Pd4CuAgSn8 (space group C2/m) was studied in DFT (PBEsol), where its mean nearest-neighbour (NN) distance of silver for a coordination number of 8 equals 2.824 Å and its mean nearest-neighbour (NN) distance of copper for a coordination number of 8 equals 2.751 Å.